Q: What does CCSD(T)//ωB97X-D3(BJ) give for e + Co(SiCl₃)(CO) → SiCl₃ + Co(CO)+ + 2e (dissociative ionization, gas phase) (remark: not checked against measurements)?
A: The thermochemical threshold Eth(0 K) is 9.94 eV.

Q: What does DD-RSH-CAM give for Si in an interstitial position (Siᵢ) in galena (lead sulphide) (remark: a lower state may be missing; spin-orbit coupling matters here, and is left out; this method missed its lab check)?
A: The (4+/2+) transition level above the valence band is 0.48 eV and the (4+/2+) transition level below the conduction band is 0.11 eV.

Q: What does ωB97M-V/SMD//B3LYP-D4 with no outer waters give for the monocation [Co(C₇H₅O₂)(H₂O)₅]⁺ in water solution (octahedral, quartet, ligand bound by 1 carboxyl O; ligand, in any protonation state: benzoate)?
A: The HOMO energy is -9.508 eV, the orbital energy of the possibly diffuse LUMO is 0.465 eV, the solvation free energy (continuum model) is -326.9 kJ mol⁻¹ and the total dipole moment (COM origin) is 15.30 D.

Q: What does HSE06 on r²SCAN geometries give for P-doped GaN (P63mc, 2.78% of N sites substituted, 1.2×10²¹ cm⁻³) (periodic array of neutral dopants, at the undoped r2SCAN lattice, no spin-orbit coupling) (remark: not checked against measurements)?
A: The energy shift of the bottom of the conduction band on doping, with the cores of the host atoms lined up is 0.076 eV, the remaining spectral weight at the bottom of the conduction band is 96 % and the P contribution to the conduction band minimum is 1.0 %.

Q: What does r2SCAN give for B migration by the interstitial mechanism in Ta (P42/mnm) (at the highest saddle for diffusion in three dimensions, B next to 5 Ta)?
A: The vibrational quantum of B for the lower of two modes orthogonal to the reaction coordinate (rigid host) is 66 meV and the ħω of B (stiffer of two modes perpendicular to the path, fixed host) is 81 meV.

Q: What does harmonic transition-state theory on RPBE//rev-vdW-DF2 give for adsorbed Al(CH₃)₃I → adsorbed Al(CH₃)₃ + adsorbed I on θ-CuAl₂(101) with Al/Cu termination (remark: only an estimate, as no saddle converged)?
A: The log₁₀ of the forward rate constant kf (s⁻¹) at 200 °C is 12.2, the log₁₀ of the forward rate constant kf (s⁻¹) at 300 °C is 12.3, the log₁₀ of the forward rate constant kf (s⁻¹) at 400 °C is 12.4 and the log₁₀(k_−1/s⁻¹), reverse step, per site with θ = 1 for each reacting adsorbate, T = 300 °C is 11.0.

Task: estimate the LDA on r²SCAN+rVV10 geometries result for a shorted Al₀.₈₆Sc₀.₁₄N thin-film capacitor (wurtzite structure, (0001) orientation) with MoN(0001) electrodes terminated by nitrogen (8 cation planes thick, ordered alloy with zigzag chains of the rarer cation, NiAs-type MoN strained to fit the film, abrupt single-domain model) (remark: the same calculation in HSE06 missed its lab check; an electrode reconstructed; sensitive to spin).
Answer: n-type SBH (polarization away from the interface) 2.31 eV, Φn (P pointing toward the interface) 2.97 eV, hole barrier Φh at the interface with negative bound polarization charge 1.05 eV and p-type SBH (polarization into the interface) 0.39 eV

Q: What does rev-vdW-DF2 give for MoOF₄ adsorbed on Mo(110) with an Zn precoverage of 14.3 nm⁻² (1.12 nm² cell)?
A: The net Bader charge of the adsorbate is -0.95 e, the ΔΦ_ads is 0.34 eV and the largest harmonic frequency of the adsorbed species is 1041 cm^-1.

Q: What does PBEsol on HSE06 geometries give for a pair made of Ga at the Si position and a vacant C site (GaSi–VC) in 4H-silicon carbide (4H polytype, charge 0, spin 1/2, on the hexagonal site of Si and the quasi-cubic site of C, about Cs symmetry, nucleus: Si with 3 C at 1.87 to 1.89 Å, with the most spin) (remark: the isotropic part lacks core polarization)?
A: The ²⁹Si isotropic hf coupling (Axx + Ayy + Azz)/3 is -345 MHz and the ²⁹Si anisotropic hyperfine parameter b (with A∥ = a + 2b) is -40.2 MHz.

Q: What does RPBE//r²SCAN+rVV10 give for the reaction AlMe2* → AlMe* + Me* (further dissociation; following AlMe3 → AlMe2* + Me*; the grafted Al is bonded to two O of the surface) on clean m-HfO₂(1̄11) (1.31 nm² cell) (remark: not checked against measurements)?
A: The energy of reaction is 1.03 eV and the reaction energy (to the product, at the best site found) is 0.93 eV.

Task: estimate the r²SCAN with HSE06 band edges result for interstitial W in Zn4SeS3 (P-43m) (an ordered alloy, in the growth that favours it most, with chemical potentials relative to the elements of 0 eV for W) (remark: a lower state may be missing; an unsure finite-size correction; not checked against measurements).
Answer: energy of formation for net charge +4 with the electron chemical potential at the VBM 2.09 eV and energy of formation for net charge +3 with the electron chemical potential at the VBM 1.41 eV

Q: What does r²SCAN on HSE06 geometries give for Be on C's site next to interstitial C in C (Fd-3m) (charge -1, spin 1/2, about C1 symmetry) (remark: this charge is never the stable one)?
A: The net unpaired spin on all beryllium atoms combined is 0.01 electrons and the net unpaired spin on all carbon atoms combined is 0.99 electrons.

Q: What does HSE06 give for a pair made of Mg at the Hf position and H in an interstitial position (Mg_{Hf}–Hᵢ) in HfZrO₄ (HZO) (Pc) (net spin 1 μB at charge -2 and 0 μB at charge -3) (remark: one charge is never the lowest (negative U); the pair isn't bound at some charges)?
A: The (2-/3-) triple acceptor level above the valence band is 3.29 eV and the (2-/3-) triple acceptor level below the conduction band is 2.33 eV.

Task: estimate the r²SCAN-D4//ωB97X-D3(BJ) result for the gas-phase reaction TiCl₄ + CH₃CH₂OH → Ti(CH₃CH₂O)Cl₃ + HCl (remark: the same calculation in ωB97M-V missed its lab check on transition metals' reaction enthalpies).
Answer: H(products) − H(reactants) at 298 K -20.8 kJ mol⁻¹

Q: What does r²SCAN with semicore states give for an O atom (bonded to 1 In and 2 Ga at 1.83 to 2.18 Å) (the lower in coupling of 2 such) in a-In–Ga–Zn–O with cation ratio In:Ga:Zn = 2:3:1 (defect-free, quenched sample 7) (remark: such values missed their lab check; a learned potential made the glass)?
A: The C_Q(¹⁷O) is 3.05 MHz.

Q: What does PBEsol on rescaled r²SCAN geometries give for a free-standing 0.73 nm thick (100) film of OsSi (Pm-3m) (5 atomic layers, both faces Si-terminated, 300 K, current along [011]) (remark: not checked against measurements; a lower magnetic state may have been missed; functionals differ widely on its moments)?
A: The G_ball/W is 9.35 G₀/nm, the ballistic conductance per unit cross-sectional area is 0.987 ×10¹⁵ S/m², the ballistic conductance per unit area relative to bulk is 2.10 and the relative conductivity σ/σ_bulk (constant-τ approximation, same τ for both) is 0.738.

Task: estimate the r2SCAN result for Be substituting for Ga at the Ga core of a 90° Shockley partial in GaSb (gallium antimonide) (F4̄3m) (Burgers vector 1/6⟨112⟩, line along ⟨110⟩, glide plane (111), core structure: glide set, with the double-period reconstruction, one defect per 17.3 Å of line).
Answer: d_min(Be–X) in bulk, X = any neighboring atom, charge state -1 2.48 Å and Löwdin charge of Be in the bulk, charge state -1 1.29 e

Task: estimate the r²SCAN+rVV10 result for the reaction O-H* + Ti(NMe2)4 → O-Ti(NMe2)3* + HNMe2 (first ligand exchange) on hydroxylated bixbyite Y₂O₃(111), OH_br density = 3.1 nm⁻² (br = bridging) (1.94 nm² cell).
Answer: Bader net atomic charge on the reacting O atom, transition state -1.33 e, Bader net atomic charge on the reacting H atom, transition state 0.55 e, Bader net atomic charge on the reacting Ti atom, transition state 2.12 e and Bader net atomic charge on the reacting N atom, transition state -1.21 e

Q: What does RPBE//rev-vdW-DF2 give for the elementary step Al(C₂H₅)₃Br* → Al(C₂H₅)₃* + Br* on D0₂₃-type ZrAl₃(110) with Al termination (remark: this method puts whole depositions too far uphill)?
A: The reaction energy at infinite separation of the adsorbed species is -0.17 eV.

Q: What does HSE06 give for a pair made of C at the O position and a vacant O site (CO–VO) in alpha-aluminium oxide (net spin 1 μB at charge +3 and 0 μB at charge +2) (remark: it has rearranged away from the named sites; one charge is never the lowest (negative U); such values missed their lab check)?
A: The emission FWHM at 0 K for electron capture in charge state +3 is 0.80 eV.

Task: estimate the TASK on r²SCAN geometries result for BP (F-43m) with C on 3.12% of the P sites (1.3×10²¹ cm⁻³) (periodic array of neutral dopants, at the undoped r2SCAN lattice, no spin-orbit coupling) (remark: not checked against measurements).
Answer: host-core-aligned shift of the valence band maximum (VBM) with doping 0.109 eV, Bloch spectral weight of the VB edge 98 %, carbon character of the valence band edge 2.3 %, energy shift of the bottom of the conduction band on doping, with the cores of the host atoms lined up 0.104 eV, remaining spectral weight at the bottom of the conduction band 99 % and C contribution to the conduction band minimum 0.3 %

Task: estimate the B3LYP-D4/C-PCM result for the fourth transition state in the aqueous cleavage of the Si-O bond of SiF3-OSi(OH)3 (a cluster model of SiO2) by water (6 further explicit waters, in pure water, associative path; at this point: Si-O breaks) (remark: the vibrations don't confirm a saddle).
Answer: Si–O(leaving group) distance 2.548 Å and modulus of the imaginary frequency ωi 29 cm^-1

Q: What does r2SCAN give for tin-doped HfO₂ in the polar Pca2_1 phase, Sn on 6.25% of cation sites ((111) film at 0% biaxial strain, one quasi-random Hf30Sn2O64 cell, uniform polarization reversal with oxygen crossing the cation planes, through Pbcm) (remark: not checked against measurements)?
A: The polarization switching barrier is 183.4 meV per formula unit, the energy offset of the reversed-polarization state from the starting state, without dopant migration is 0.1 meV per formula unit and the Psp (half the switching charge along c) is 71.2 μC cm⁻².

Q: What does G0W0@ωB97X-D3(BJ)//ωB97X-D3(BJ) give for gaseous AlI2 (name: aluminium diiodide) (remark: not checked against measurements)?
A: The ionization energy of occupied level 1, counted from the highest, degenerate levels grouped is 8.3 eV, the ionization energy of occupied level 2, counted from the highest, degenerate levels grouped is 9.9 eV, the ionization energy of occupied level 3, counted from the highest, degenerate levels grouped is 10.1 eV, the ionization energy of occupied level 4, counted from the highest, degenerate levels grouped is 10.5 eV, the ionization energy of occupied level 5, counted from the highest, degenerate levels grouped is 10.8 eV and the ionization energy of occupied level 6, counted from the highest, degenerate levels grouped is 11.2 eV.

Task: estimate the ωB97M-V//ωB97X-D3(BJ) result for the gas-phase protolysis Pt(CH3)2(cod) + CH3CH2OH → Pt(CH3CH2O)(CH3)(cod) + CH4 (cod: 1,5-cyclooctadiene).
Answer: quantum tunnelling correction factor at 100 °C from the Eckart model for the highest transition state 4.6, quantum tunnelling correction factor at 200 °C from the Eckart model for the highest transition state 2.3, quantum tunnelling correction factor at 300 °C from the Eckart model for the highest transition state 1.7 and quantum tunnelling correction factor at 400 °C from the Eckart model for the highest transition state 1.5

Q: What does r2SCAN give for Zr migration by the vacancy mechanism in W (Im-3m) (path: the lowest for long-range travel, on W's site, paired with a vacancy of W) (remark: the same calculation in PBEsol missed its lab check)?
A: The migration volume (positive if pressure raises the barrier) is 0.7 Å³, the dE_m/dε for in-plane biaxial strain, (110) plane (ε > 0 in tension, min. over orientations) is -76 meV/%, the dE_m/dε for in-plane biaxial strain, (110) plane (ε > 0 in tension, max. over orientations) is 57 meV/%, the lowest (signed) strain coefficient of the migration energy among orientations, under uniaxial tension along [100] is -11 meV/% and the largest (most positive) strain coefficient of the migration energy among orientations, under uniaxial tension along [100] is 3 meV/%.

Task: estimate the BEEF-vdW on rescaled rev-vdW-DF2 geometries result for a single Pt_Si substitution 5.4 Å below the Si-terminated (021) surface of C49-TiSi₂ (axes a < c < b) (remark: the same calculation in rev-vdW-DF2 missed its lab check on pure metals; the real surface would probably be partly covered by its own adatoms).
Answer: E_sub (Pt replacing Si, solid Pt and Si as references) 0.47 eV

Q: What does r²SCAN+rVV10 give for the reaction Si-H + HBr → Si-Br + H2 of one molecule with one Si-H bond in a-SiC:H (42 at.% H, Si₄₀C₄₄H₆₀) (at one 1.49 Å bond picked for a low transition state, with the attacked Si bonded to 1 H and 3 C, and the leaving H to 1 Si) (remark: barely checked against measurements; the glass is a bond-switching model; probably about 0.2 eV too low, to judge by coupled cluster on molecules)?
A: The E(TS) − E(free molecule) − E(empty glass) is 0.61 eV and the activation energy relative to the molecule's lowest-energy state next to the bond is 0.62 eV.

Task: estimate the HSE06 on r²SCAN geometries result for a Ga atom (bonded to 4 O; to 5 O without the defect; 3.38 Å from the defect) at an O vacancy holding one H (charge -1; as H on metal; the missing O was bonded to 1 In, 1 Ga and 1 Zn; nearest metals Zn at 1.9 Å, Ga at 1.9 Å, In at 2.2 Å, Ga at 3.2 Å and In at 3.7 Å) in amorphous In-Ga-Zn oxide (In:Ga:Zn = 3:2:1) (remark: such values missed their lab check; a learned potential made the glass; metals trap two of the electrons, and in HSE06 such forms are almost never as stable as charge +1).
Answer: ⁷¹Ga C_Q 22.8 MHz

Q: What does ωB97X-D3(BJ) give for the exchange reaction RuH(O)F₃(g) + SiH₄(g) → RuH₂(O)F₂(g) + SiH₃F(g) (remark: a species has a lower, rearranged form)?
A: The entropy change of the reaction at 298 K and 1 bar is 16.9 J/(mol K) and the ΔZPE_rxn is 2.7 kJ mol⁻¹.

Q: What does r2SCAN give for TaAl₃ (tantalum trialuminide) (I4/mmm) (D022 structure, under a constant hydrostatic tension of 2 GPa, in tension along [001], other stresses relaxed, stress and strain counted from the hydrostatic state)?
A: The Cauchy stress at 1% tensile strain is 2.68 GPa, the Cauchy stress at 2.5% tensile strain is 6.49 GPa, the Cauchy stress at 5% tensile strain is 12.3 GPa, the Cauchy stress at 7.5% tensile strain is 17.3 GPa, the Cauchy stress at 10% tensile strain is 21.5 GPa and the Cauchy stress at 12.5% tensile strain is 24.9 GPa.

Q: What does ωB97M-V/SMD//B3LYP-D4 with 12 explicit outer waters give for the aqueous equilibrium [Ru(C6H4O2)2(H2O)2]⁻ + C6H4O2²⁻ ⇌ [Ru(C6H4O2)3]³⁻ + 2 H2O (ligand, in any protonation state: catecholate) (remark: this method missed its lab check; the method's mean absolute error on like measurements is 2.5 log units)?
A: The base-10 logarithm of the binding constant K at 25 °C is 8.1 and the standard reaction free energy ΔG° at 25 °C is -46.0 kJ mol⁻¹.